{"formula": "F-terminated Si(100)-(2×1) (one F per dimer atom)", "case": "recoil ejection of SiF from the surface, kick 25° from the outward normal at a random open azimuth to the group SiF as a whole, which has 3 Si-Si bonds to the surface and whose Si lies 1.51 Å below the highest atom, 1.18 nm² cell at 0 K, one trajectory after a recoil of 8.762 eV", "xc": "r2SCAN molecular dynamics", "largest slab-atom displacement at the moment the ejected SiF comes clear [Å]": 1.48}